| compound | space group | functional | remark | E_form [eV/atom] |
|---|---|---|---|---|
| YCrRh6 | P4/mmm, tetragonal | PET-OMat-S (machine-learned potential) | - | -0.29 |
| Sr2TiSnO6 | Pmm2, orthorhombic | RPA@r²SCAN | - | -2.95 |
| Mg2GeS4 | Fd-3m | SevenNet-0 (machine-learned potential) | - | -0.90 |
| CH3BCl5NSi | P2_1/m, monoclinic | HSE06+D3(BJ) | doubtful: it includes the strain energy of another functional's geometry | -0.90 |
| Co4PtNi3 | C2/m, monoclinic | mBEEF | doubtful: it includes the strain energy of another functional's geometry | -0.04 |
| PtPd2Tl | P4/mmm, tetragonal | LDA | - | -0.17 |
| CsHg2GaTe4 | I222, orthorhombic | LDA | doubtful: it includes the strain energy of another functional's geometry | -0.34 |
| Ba3Al2GeSi | C2/c, monoclinic | PBEsol | - | -0.44 |